Simulation summary

* Mn-for-Al substitution at the Σ7 [-111] (321) symmetrical tilt GB of NiAl (CsCl prototype), 1.09 solute atoms per nm²: r2SCAN minimum Mn-Ni distance 2.50 Å, minimum Mn-Al distance 2.68 Å, manganese solute charge by Bader partitioning 0.64 e, segregation-induced normal expansion of the grain boundary, relative to the undecorated boundary 0.01 Å, magnetic moment of the Mn solute 3.84 μB